At the r2SCAN level, Ti2V3Mn in R-3m shows a reflectivity at 450 nm of 61 %, a reflectivity at 550 nm of 64 %, a reflectivity at 633 nm of 64 % and a reflectivity at 650 nm of 64 %. According to r2SCAN, tetragonal Rh₃Ir₄ in I4/mmm, no. 139 has a reflectivity at 450 nm of 77 %, a reflectivity at 550 nm of 79 %, a reflectivity at 633 nm of 78 % and a reflectivity at 650 nm of 78 %. At the r²SCAN+rVV10 level, cubic ordered LaSe₀.₂₅S₀.₇₅ in Pm-3m, no. 221 shows a reflectivity at 450 nm of 25 %, a reflectivity at 550 nm of 22 %, a reflectivity at 633 nm of 59 % and a reflectivity at 650 nm of 64 %. At the r2SCAN level, rhombohedral V₅Al₂C₃ in R-3m, no. 166 shows a reflectivity at 450 nm of 49 %, a reflectivity at 550 nm of 45 %, a reflectivity at 633 nm of 47 % and a reflectivity at 650 nm of 47 %. At the r2SCAN level, BaMg6In2 in P4/mmm shows a reflectivity at 450 nm of 69 %, a reflectivity at 550 nm of 69 %, a reflectivity at 633 nm of 72 % and a reflectivity at 650 nm of 72 %. At the r2SCAN level, orthorhombic Mg₆ZnSn in Amm2, no. 38 shows a reflectivity at 450 nm of 85 %, a reflectivity at 550 nm of 85 %, a reflectivity at 633 nm of 85 % and a reflectivity at 650 nm of 85 %. At the r2SCAN level, Y2MgGa3 in Fmmm shows a reflectivity at 450 nm of 54 %, a reflectivity at 550 nm of 53 %, a reflectivity at 633 nm of 52 % and a reflectivity at 650 nm of 51 %. At the r2SCAN level, rhombohedral Ba₂Pd₆InSi in R-3m, no. 166 shows a reflectivity at 450 nm of 53 %, a reflectivity at 550 nm of 52 %, a reflectivity at 633 nm of 52 % and a reflectivity at 650 nm of 51 %. At the r2SCAN level, Y2Pt3GeSi4 in P-4m2 shows a reflectivity at 450 nm of 50 %, a reflectivity at 550 nm of 52 %, a reflectivity at 633 nm of 52 % and a reflectivity at 650 nm of 51 %. At the r²SCAN+rVV10 level, La4AuAsS2 in P2/m shows a reflectivity at 450 nm of 22 %, a reflectivity at 550 nm of 19 %, a reflectivity at 633 nm of 27 % and a reflectivity at 650 nm of 34 %. According to r2SCAN, monoclinic Ir₂Ga₅ in C2/c, no. 15 has a reflectivity at 450 nm of 48 %, a reflectivity at 550 nm of 49 %, a reflectivity at 633 nm of 52 % and a reflectivity at 650 nm of 52 %. At the r2SCAN level, monoclinic Ga₃Al₈ in C2/m, no. 12 shows a reflectivity at 450 nm of 92 %, a reflectivity at 550 nm of 91 %, a reflectivity at 633 nm of 90 % and a reflectivity at 650 nm of 90 %. According to r2SCAN, orthorhombic BaIn in Cmmm, no. 65 has a reflectivity at 450 nm of 51 %, a reflectivity at 550 nm of 55 %, a reflectivity at 633 nm of 57 % and a reflectivity at 650 nm of 57 %. According to r2SCAN, ZrTiIn2 in P4/mmm has a reflectivity at 450 nm of 46 %, a reflectivity at 550 nm of 46 %, a reflectivity at 633 nm of 48 % and a reflectivity at 650 nm of 48 %. According to r2SCAN, orthorhombic Nb₂Zn₃Ga₃ in Pmmm, no. 47 has a reflectivity at 450 nm of 47 %, a reflectivity at 550 nm of 45 %, a reflectivity at 633 nm of 45 % and a reflectivity at 650 nm of 44 %. At the r2SCAN level, trigonal Zr₃CN₂ in P-3m1, no. 164 shows a reflectivity at 450 nm of 15 %, a reflectivity at 550 nm of 43 %, a reflectivity at 633 nm of 78 % and a reflectivity at 650 nm of 81 %. According to r2SCAN, orthorhombic TiTa₂Ir₃ in Cmmm, no. 65 has a reflectivity at 450 nm of 56 %, a reflectivity at 550 nm of 51 %, a reflectivity at 633 nm of 47 % and a reflectivity at 650 nm of 47 %. At the r2SCAN level, hexagonal VAlB₄ in P6/mmm, no. 191 shows a reflectivity at 450 nm of 48 %, a reflectivity at 550 nm of 55 %, a reflectivity at 633 nm of 53 % and a reflectivity at 650 nm of 54 %. At the r2SCAN level, Ca2Ni4Ge3P in P4mm shows a reflectivity at 450 nm of 42 %, a reflectivity at 550 nm of 36 %, a reflectivity at 633 nm of 37 % and a reflectivity at 650 nm of 42 %. At the r2SCAN level, BaSrSn3 in Cmcm shows a reflectivity at 450 nm of 46 %, a reflectivity at 550 nm of 39 %, a reflectivity at 633 nm of 43 % and a reflectivity at 650 nm of 44 %. According to r2SCAN, tetragonal Sc₄Rh₃Ag in P4/mmm, no. 123 has a reflectivity at 450 nm of 30 %, a reflectivity at 550 nm of 43 %, a reflectivity at 633 nm of 57 % and a reflectivity at 650 nm of 59 %. According to r²SCAN+rVV10, monoclinic Y₄As₂PTe in P2/m, no. 10 has a reflectivity at 450 nm of 35 %, a reflectivity at 550 nm of 32 %, a reflectivity at 633 nm of 29 % and a reflectivity at 650 nm of 29 %. According to r2SCAN, tetragonal Ti₅VCo₄ in P4/mmm, no. 123 has a reflectivity at 450 nm of 54 %, a reflectivity at 550 nm of 50 %, a reflectivity at 633 nm of 49 % and a reflectivity at 650 nm of 49 %. According to r2SCAN, rhombohedral Sc₄AgAu₂Zn in R-3m, no. 166 has a reflectivity at 450 nm of 36 %, a reflectivity at 550 nm of 33 %, a reflectivity at 633 nm of 41 % and a reflectivity at 650 nm of 43 %. According to r2SCAN, trigonal Zr₂NiAu₃Al₂ in P3m1, no. 156 has a reflectivity at 450 nm of 51 %, a reflectivity at 550 nm of 49 %, a reflectivity at 633 nm of 46 % and a reflectivity at 650 nm of 46 %. At the r2SCAN level, cubic HfIrPdGa in F-43m, no. 216 shows a reflectivity at 450 nm of 40 %, a reflectivity at 550 nm of 44 %, a reflectivity at 633 nm of 34 % and a reflectivity at 650 nm of 33 %. According to r2SCAN, cubic RuIrGaSi in F-43m, no. 216 has a reflectivity at 450 nm of 43 %, a reflectivity at 550 nm of 43 %, a reflectivity at 633 nm of 45 % and a reflectivity at 650 nm of 46 %. At the r2SCAN level, monoclinic Zr₆C₃ON₂ in C2/m, no. 12 shows a reflectivity at 450 nm of 19 %, a reflectivity at 550 nm of 42 %, a reflectivity at 633 nm of 66 % and a reflectivity at 650 nm of 68 %. According to r2SCAN, rhombohedral Cs₂YZn₃F₁₂ in R-3m, no. 166 has a reflectivity at 450 nm of 2 %, a reflectivity at 550 nm of 2 %, a reflectivity at 633 nm of 3 % and a reflectivity at 650 nm of 2 %. According to r2SCAN, rhombohedral Ca₃Pt₈In in R3m, no. 160 has a reflectivity at 450 nm of 54 %, a reflectivity at 550 nm of 56 %, a reflectivity at 633 nm of 57 % and a reflectivity at 650 nm of 57 %. At the r2SCAN level, tetragonal ordered Cu₃Ga₀.₇₅Al₀.₂₅ in P4/mmm, no. 123 shows a reflectivity at 450 nm of 59 %, a reflectivity at 550 nm of 58 %, a reflectivity at 633 nm of 68 % and a reflectivity at 650 nm of 71 %. At the r2SCAN level, orthorhombic ordered Hf₀.₅Zr₀.₅B₂ in Pmmm, no. 47 shows a reflectivity at 450 nm of 51 %, a reflectivity at 550 nm of 52 %, a reflectivity at 633 nm of 53 % and a reflectivity at 650 nm of 54 %.